Crystal  Case  Functional  Remark  Ionisation energy of occupied level 21, counted from the highest, degenerate levels grouped [eV]  Ionisation energy of occupied level 22, counted from the highest, degenerate levels grouped [eV]  Ionisation energy of occupied level 23, counted from the highest, degenerate levels grouped [eV]  Ionisation energy of occupied level 24, counted from the highest, degenerate levels grouped [eV]  Ionisation energy of occupied level 25, counted from the highest, degenerate levels grouped [eV]  Ionisation energy of occupied level 26, counted from the highest, degenerate levels grouped [eV]
gaseous SiF3(Me-amd)  name: (N,N'-dimethylacetamidinato)trifluorosilane  G0W0@ωB97X-D3(BJ)//ωB97X-D3(BJ)  not checked against measurements  22.0  24.1  24.9  27.6  30.7  36.0